{"formula": "bare Si(100) in the p(2×2) buckled-dimer reconstruction", "case": "surface Si atom (bonded to 3 Si, and to Al of the adsorbate; 0.4 Å below the adsorbate-free surface's top heavy atom) beside intact adsorbed AlCl3, coverage = 0.85/nm2", "xc": "r²SCAN ΔSCF on r²SCAN+rVV10 geometries", "remark": "its lab check passed, but had no case like this", "Si 2p3/2 BE (vs. E_vac of the adsorbate-free surface, one-point calibration to experiment) [eV]": 104.15, "Si 2p3/2 binding energy shift relative to the substrate peak [eV]": -0.10, "Si 2p3/2 BE shift from the substrate line (initial-state part only) [eV]": -0.17, "final-state (screening) contribution to the Si 2p3/2 binding energy shift from the substrate line [eV]": 0.07}